First-principles data

PBEsol run on InAg2Gd2 in P4/mbm finished: crystal density = 9.075 g/cm^3, mean nearest-neighbour distance = 2.901 angstrom, lattice parameter a = 7.782 angstrom, lattice parameter c = 3.898 angstrom, average distance from the Ag site to its 9 nearest neighbors = 3.005 angstrom
PBEsol run on Ir2MoTi3 in P-3m1 finished: crystal density = 11.80 g/cm^3, mean nearest-neighbour distance = 2.628 angstrom, lattice parameter a = 4.362 angstrom, lattice parameter c = 10.66 angstrom, mean distance between the Ir site and its first-shell neighbors = 2.815 angstrom
PBEsol run on PdCo4Fe in P6/mmm finished: crystal density = 9.629 g/cm^3, mean nearest-neighbour distance = 2.366 angstrom, lattice parameter a = 3.973 angstrom, lattice parameter c = 5.022 angstrom, average distance from the Pd site to its 14 nearest neighbors = 2.630 angstrom
PBEsol run on Sn3S2Se in C2/c finished: crystal density = 5.631 g/cm^3, mean nearest-neighbour distance = 2.867 angstrom, lattice parameter a = 7.104 angstrom, lattice parameter b = 12.36 angstrom, lattice parameter c = 7.121 angstrom, conventional unit cell angle β = 109.6 deg
rev-vdW-DF2 run on PbP in P-3m1 finished: crystal density = 8.086 g/cm^3, mean nearest-neighbour distance = 2.801 angstrom, lattice parameter a = 3.395 angstrom, lattice parameter c = 9.801 angstrom, average distance from the Pb site to its 4 nearest neighbors = 3.289 angstrom
r2SCAN run on Li3MgO in Pm-3m finished: crystal density = 1.469 g/cm^3, mean nearest-neighbour distance = 2.221 angstrom, lattice parameter a = 4.103 angstrom, average distance from the Li site to its 2 nearest neighbors = 2.051 angstrom
PBEsol run on Al3Mn2Ir in P4/mmm finished: crystal density = 8.339 g/cm^3, mean nearest-neighbour distance = 2.538 angstrom, lattice parameter a = 2.920 angstrom, lattice parameter c = 8.948 angstrom, average distance from the Ir site to its 8 nearest neighbors = 2.577 angstrom
HSE06+D3 run on alpha-carbon monoxide, -3.6% uniaxial strain along [001] finished: crystal density = 1.057 g/cm^3, mean nearest-neighbour distance = 1.131 angstrom [measured: unstrained CO (α, P213): density 1.028 g/cm³ (21 K)]
HSE06 run on BiCuRb5As in R3m finished: crystal density = 4.101 g/cm^3, mean nearest-neighbour distance = 3.189 angstrom, lattice parameter a = 6.165 angstrom, lattice parameter c = 28.59 angstrom, mean distance between the As site and its first-shell neighbors = 2.304 angstrom
r2SCAN run on ZnMg2S2Te in P3m1 finished: crystal density = 4.280 g/cm^3, mean nearest-neighbour distance = 2.637 angstrom, lattice parameter a = 3.821 angstrom, lattice parameter c = 9.383 angstrom, average distance from the Zn site to its 6 nearest neighbors = 2.703 angstrom
HSE06 run on TiInCu2NaSe4 in P-42m finished: crystal density = 4.261 g/cm^3, mean nearest-neighbour distance = 2.550 angstrom, lattice parameter a = 5.886 angstrom, lattice parameter c = 7.071 angstrom, average distance from the Na site to its 4 nearest neighbors = 2.946 angstrom
r2SCAN run on CuThSbO in P4/nmm finished: crystal density = 9.576 g/cm^3, mean nearest-neighbour distance = 2.522 angstrom, lattice parameter a = 4.101 angstrom, lattice parameter c = 8.935 angstrom, average distance from the Sb site to its 4 nearest neighbors = 2.615 angstrom